[PBEsol ΔSCF on r2SCAN+rVV10 geometries] bare Ru(0001) surface, surface Ru atom (bonded to 2 H and 9 Ru; level with the adsorbate-free surface's top heavy atom) beside the adsorbed product of the step SiH2Cl* → SiH2* + Cl* (earlier: SiH2Cl2 dissociates at its bond to Cl), adsorbate coverage of 0.99 per nm² (remark: its lab check passed, but had no case like this; two H had left the Si atom beforehand, which the equation doesn't show; the product may have lower forms): binding energy of the Ru 3d5/2 photoemission line (zero at the Fermi level, calibrated using one measured line) = 279.76 eV, Ru 3d5/2 BE shift from the substrate signal = -0.24 eV